transition-state theory on r²SCAN+rVV10 (no better than guessing on published processes) predicts that the initial uptake of MoCl5 after the inhibitor benzaldehyde (100 Pa; a full layer wherever it stays) on bare W(110) versus amorphous Si3N4 with 4.3 NH2 and 4.3 NH per nm² (precursor at 10 Pa) (remark: this method missed its lab check on sticking probabilities; first steps on ideal surfaces, not a film's selectivity; one patch of a glass that a learned potential made; the limits are for a further step that takes 1 s or no time; the slab has a lower form; this approach missed its lab check on selectivity; uptake on Si3N4 may be too high; uptake on W(110) may be too high) has a lower limit of log10 of the uptake rate on W(110) over that on Si3N4 (550 °C) of -3.0 and a upper limit of log10 of the uptake rate on W(110) over that on Si3N4 (550 °C) of 0.3.